DFT (r2SCAN) run on ZrCu2Zn [Fm-3m], (110) surface finished: workfunction = 4.0 eV
r2SCAN+rVV10 run on CdSeO3 [Pnma], (001) surface finished: surface energy per unit area = 0.5 J/m2